Ag5Au (10-10) surface (P-62m), t_film = 8.6 Å by r²SCAN => E_vac − EF 4.1 eV
InCo2U2 (100) surface (P4/mbm), t_film = 11.0 Å by MACE-MPA-0 (machine-learned potential) => surface formation energy 1.6 J/m2
Zn6SSe5 (Pmm2), neutral Se vacancy (site 3 of 3), calculated in a cell of 24 atoms by HSE => calculated max. energy gap near EF 1.792 eV, calculated energy gap between occupied and unoccupied states 1.792 eV
TaNb7P8 (Cmm2), neutral Ta-on-Nb antisite (site 3 of 4), 32-atom cell by GGA-PBEsol => D(E) averaged from about 0.4 eV below to about 0.4 eV above EF 0.246 states/eV per atom
Ni3Rh (Pmmn) by GGA-PBEsol => D(E) averaged from about 0.2 eV below to about 0.2 eV above EF 1.417 states/eV per atom, spin polarization near the Fermi level -61.75 %, VRH shear modulus G 84.97 GPa, modulus of elasticity (Hill average) 227.8 GPa, maximum spin magnetic moment on a single atom 0.804 μ_B, Poisson's ratio (Voigt–Reuss–Hill average) 0.340
FeSrO6I (P312), neutral O vacancy, calculated in a cell of 27 atoms by HSE (remark: not the ground state; doubtful: two programs disagree under PBEsol) => calculated max. energy gap near EF 2.714 eV, net μ_spin per cell 15 μ_B, maximum spin magnetic moment on a single atom 4.131 μ_B
Al7P6As (R3m), neutral Al vacancy (site 2 of 7), calculated in a cell of 56 atoms by r²SCAN => average outward relaxation of the first-neighbor shell around the defect 0.044 angstrom, maximum host-atom displacement 0.302 angstrom
GaAlAuRh2MnTi2 (I2_12_12_1) by GGA-PBEsol => average volume per atom 14 Å3/atom
NbW2Mo5 (I4/mmm), neutral W-on-Nb antisite, 32-atom cell by r²SCAN => D(E) averaged from about 0.4 eV below to about 0.4 eV above EF 0.478 states/eV per atom
Al5PdRh4 (P4/mmm), neutral Pd antisite on the Rh site (site 2 of 2), calculated in a cell of 40 atoms by r2SCAN-L => D(E) averaged from about 0.4 eV below to about 0.4 eV above EF 0.342 states/eV per atom
Pt7ZrSi2 (I4/mmm) by optB88-vdW => D(E) averaged from about 0.2 eV below to about 0.2 eV above EF 0.222 states/eV per atom
MnTaTi (110) surface (I4mm), t_film = 10.7 Å by BEEF-vdW => E_vac − EF 4.6 eV
Sn4Cu3PdLa2 (C222), Ge substitutional on Sn (site 2 of 3), 1 out of 12 by r²SCAN => substitution energy 0.0 eV
Ni2Ir5Fe2 (100) surface (C2/m), t_film = 10.5 Å by HSE (remark: not the ground state) => net spin moment 1.3 μB/atom
Au2In (Cmc21) by GGA-PBEsol => Debye temperature derived from elastic moduli 158.6 K
yttrium fluoroselenide (10-10) surface (P6_3/mmc), t_film = 10.5 Å by vdW-DF3-opt1 => E_vac − E_VBM 6.4 eV
ZnCoIr2, slab model of the (110) surface, t ≈ 8 Å, outermost Co atoms replaced with Fe by N12 => E_vac − EF 4.7 eV
ZnAg4Au5 (110) surface (P4/mmm), t_film = 8.1 Å by HSE => E_vac − EF 4.4 eV
chalcopyrite SnMgSb2 by HISS => calculated band-gap energy 1.3 eV
PtRh2Nb (P4/mmm), neutral Rh antisite on the Nb site, 32-atom supercell, referenced to the pure elements by DFT-LDA (remark: doubtful: it includes the strain energy of another functional's geometry) => defect formation energy 3.1 eV
ScCu2O4 (C2/c), Lu substituting for Sc, 1 in 4 by HSE => D(E) averaged from about 0.4 eV below to about 0.4 eV above EF 0.000 states/eV per atom, net μ_spin per cell 4 μ_B, maximum spin magnetic moment on a single atom 0.705 μ_B
CoCa2C2N2 (C2/c), Cu substitutional on Co, 1 out of 4 by r²SCAN => substitution energy 1.5 eV
PbCs2Cl2At2 (I4/mmm), neutral H interstitial defect, calculated in a cell of 35 atoms by r²SCAN => net μ_spin per cell 1 μ_B
VCu2S4 (P-42m), atomically thin sheet, N = 2 layers by optB86b-vdW => D(E) averaged from about 0.2 eV below to about 0.2 eV above EF 0.817 states/eV per atom